- MgHfGa [P63/mmc]: r2SCAN Mg–Ga nearest-neighbor distance 2.63 Å, Hf–Ga nearest-neighbor distance 3.05 Å
- Bi2ZnO4 [C2/m]: r²SCAN+rVV10 Zn–O nearest-neighbor distance 1.96 Å, Bi–O nearest-neighbor distance 2.15 Å
- Ba2SrZn2Ga2 [R-3m]: r²SCAN+rVV10 Zn–Ga nearest-neighbor distance 2.64 Å, Sr–Zn nearest-neighbor distance 3.31 Å, Ba–Ga nearest-neighbor distance 3.40 Å
- Ag2CdPuO6 [R-3]: r2SCAN Pu–O nearest-neighbor distance 2.00 Å, Ag–O nearest-neighbor distance 2.21 Å, Cd–O nearest-neighbor distance 2.27 Å
- CeFe(PO4)2 [P-3]: r²SCAN+U P–O nearest-neighbor distance 1.53 Å, Fe–O nearest-neighbor distance 1.99 Å, Ce–O nearest-neighbor distance 2.60 Å
- C7H14N4OS [P-1]: r²SCAN+rVV10 H–O nearest-neighbor distance 0.99 Å, H–N nearest-neighbor distance 1.01 Å, C–H nearest-neighbor distance 1.09 Å, C–N nearest-neighbor distance 1.29 Å, C–S nearest-neighbor distance 1.68 Å
- CaEuSb [I4/mmm]: r²SCAN+rVV10 Eu–Sb nearest-neighbor distance 3.28 Å, Ca–Sb nearest-neighbor distance 3.29 Å
- Y4Pt2Zn [R-3m]: r2SCAN Y–Pt nearest-neighbor distance 2.95 Å, Y–Zn nearest-neighbor distance 3.03 Å
- SrCu6Si2 [P4/mmm]: r2SCAN Cu–Si nearest-neighbor distance 2.39 Å, nearest-neighbour spacing d(Cu–Cu) 2.49 Å, Sr–Si nearest-neighbor distance 3.20 Å
- WCo5Ga4 [P4/mmm]: r2SCAN Co–Ga nearest-neighbor distance 2.47 Å, W–Co nearest-neighbor distance 2.62 Å
- MnCo2Ga8 [Cmmm]: r2SCAN Co–Ga nearest-neighbor distance 2.37 Å, nearest-neighbour spacing d(Ga–Ga) 2.49 Å, Mn–Ga nearest-neighbor distance 2.50 Å
- Li3YSe3 [R-3]: r2SCAN Li–Se nearest-neighbor distance 2.54 Å, Y–Se nearest-neighbor distance 2.86 Å
- C18H24N2O4 [P-1]: r²SCAN+rVV10 H–O nearest-neighbor distance 1.03 Å, C–H nearest-neighbor distance 1.08 Å, C–O nearest-neighbor distance 1.22 Å, C–N nearest-neighbor distance 1.34 Å, nearest-neighbour spacing d(C–C) 1.38 Å
- Ca5AlTi3NbSi5O25 [P-1]: r2SCAN Si–O nearest-neighbor distance 1.62 Å, Al–O nearest-neighbor distance 1.82 Å, Ti–O nearest-neighbor distance 1.86 Å, Nb–O nearest-neighbor distance 1.89 Å, Ca–O nearest-neighbor distance 2.25 Å
- InRhO3 [Pnma]: r2SCAN Rh–O nearest-neighbor distance 2.02 Å, In–O nearest-neighbor distance 2.15 Å
- Rb2GeBr2F4 [I4/mmm]: r²SCAN+rVV10 Ge–F nearest-neighbor distance 1.80 Å, Ge–Br nearest-neighbor distance 2.48 Å, Rb–F nearest-neighbor distance 2.79 Å
- ScZrAu2Ga2 [P-6m2]: r2SCAN Au–Ga nearest-neighbor distance 2.57 Å, Sc–Ga nearest-neighbor distance 2.90 Å, Zr–Au nearest-neighbor distance 2.93 Å
- Ba3Cu11 [Immm]: r2SCAN nearest-neighbour spacing d(Cu–Cu) 2.45 Å, Ba–Cu nearest-neighbor distance 2.99 Å
- hcp La: r2SCAN nearest-neighbour spacing d(La–La) 3.79 Å
- C26H14F4I2N6 [P-1]: r²SCAN+rVV10 C–H nearest-neighbor distance 1.08 Å, nearest-neighbour spacing d(N–N) 1.31 Å, C–F nearest-neighbor distance 1.34 Å, C–N nearest-neighbor distance 1.34 Å, nearest-neighbour spacing d(C–C) 1.36 Å, C–I nearest-neighbor distance 2.09 Å
- Heusler ScNi2Sn [Fm-3m]: r2SCAN Ni–Sn nearest-neighbor distance 2.69 Å, Sc–Ni nearest-neighbor distance 2.69 Å
- ZrRh4Zn2Ga [P4/mmm]: r2SCAN Rh–Ga nearest-neighbor distance 2.60 Å, Rh–Zn nearest-neighbor distance 2.60 Å, Zr–Rh nearest-neighbor distance 2.70 Å
- Ba6Pd2As [C2/m]: r²SCAN+rVV10 Ba–Pd nearest-neighbor distance 3.12 Å, Ba–As nearest-neighbor distance 3.21 Å
- Sc3SnO [Pm-3m]: r2SCAN Sc–O nearest-neighbor distance 2.22 Å, Sc–Sn nearest-neighbor distance 3.13 Å
- Ba3Sr3Ca2 [Immm]: r2SCAN Ba–Ca nearest-neighbor distance 4.13 Å, Sr–Ca nearest-neighbor distance 4.13 Å, Ba–Sr nearest-neighbor distance 4.34 Å
- Tl2ScP2S7 [C2]: r²SCAN+rVV10 P–S nearest-neighbor distance 1.99 Å, Sc–S nearest-neighbor distance 2.62 Å, Tl–S nearest-neighbor distance 3.03 Å
- Gd3ReO8 [P21/c]: r2SCAN Re–O nearest-neighbor distance 1.80 Å, Gd–O nearest-neighbor distance 2.21 Å
- Ti5FeZn4 [P4/mmm]: r2SCAN Ti–Fe nearest-neighbor distance 2.57 Å, Ti–Zn nearest-neighbor distance 2.72 Å
- ScNi6B4 [I-42m]: r2SCAN nearest-neighbour spacing d(B–B) 1.79 Å, Ni–B nearest-neighbor distance 2.02 Å, Sc–Ni nearest-neighbor distance 2.59 Å
- C18H12Br2N2Pd [P-1]: r²SCAN+rVV10 H–C nearest-neighbor distance 1.08 Å, N–C nearest-neighbor distance 1.34 Å, nearest-neighbour spacing d(C–C) 1.37 Å, N–Pd nearest-neighbor distance 2.06 Å, Pd–Br nearest-neighbor distance 2.43 Å
- ZrRuIrZn [Pmmm]: r2SCAN Ir–Zn nearest-neighbor distance 2.71 Å, Zr–Ru nearest-neighbor distance 2.71 Å
- Tl2SbOF5 [I4mm]: r²SCAN+rVV10 Sb–O nearest-neighbor distance 1.85 Å, Sb–F nearest-neighbor distance 1.94 Å, Tl–O nearest-neighbor distance 2.93 Å